DFT results

Q: What does DFT (PBEsol) give for TaNb$_{2}$N$_{3}$ (No. 187)?
A: The E$_{form}$ is -1.33 eV per atom.

Q: What does PET-OMAD-S (machine-learned potential) give for InAlPSb (No. 156)?
A: The E$_{form}$ is -0.13 eV per atom.

Task: estimate the vdW-DF-C09 result for cubic cadmium selenide (No. 216).
Answer: E$_{form}$ -0.53 eV per atom
When CdSe (P63mc) is measured, the formation enthalpy is -144.8 kJ/mol.

Q: What does DFT (PBE) give for YScCu2 (Fm-3m)?
A: The E$_{form}$ is -0.25 eV per atom.